Computed values

compound  case  method  remark  lowest-formation-energy charge state with the Fermi level at the valence band edge of amorphous HfO2 [e]  stable charge state at the CBM of amorphous HfO2 [e]
an O vacancy near the interface of amorphous HfO2 on amorphous Al2O3  1.9 Å into the amorphous Al2O3 from interface 2, at a site bonded to 3 Al + 1 Hf  TASK  one site in one model; shallow levels aren't counted; a nearby site is lower; a lower state of another sort isn't counted; a lower structure may be missing  2  0.00
O_i point defect near the interface of a-HfO2 on a-SiO2  0.7 Å into the amorphous SiO2 from interface 2, bonded to 1 Hf + 1 Si at charge 0, bonded to 2 Hf + 1 Si at charge -2  r2SCAN  one site in one model; shallow levels aren't counted; the defect moves or rebonds away from this site; its depth differs with its charge  0.00  -2